Crystal & Symmetry & Functional & Result \\
\hline
AgScSnO4 & I-4 & PBEsol & E_f -1.74 eV atom⁻¹ \\
ZrSnO4 & I41/amd & BEEF-vdW & V/N 13.6 Å3/atom \\